DFT results

At the r2SCAN+rVV10 level, Pca2_1 HfO2:(Y,Si) with 6.25% Y and 3.12% Si on the cation sublattice and 1.56% charge-compensating V_O on the O sublattice (zero external stress, single Hf29Y2SiO63 SQS cell, concerted ferroelectric switching via tetragonal geometry) (remark: not checked against measurements) shows a polarization switching barrier of 58.2 meV per formula unit, an energy difference between the reversed and initial states at fixed dopant positions of 39.9 meV per formula unit and a half the switched polarization along c of 45.3 μC cm⁻².

At the RPBE on rescaled rev-vdW-DF2 geometries level, a single O-for-Mo substitution 4.6 Å deep in the Mo/Si-terminated (110) slab of tetragonal MoSi2 (O displaced from the lattice site after relaxation) (remark: the same calculation in rev-vdW-DF2 missed its lab check on pure metals) shows a ΔE for host + H2O(g) → host with O replacing one Mo + H2(g) + Mo(s) of 4.27 eV.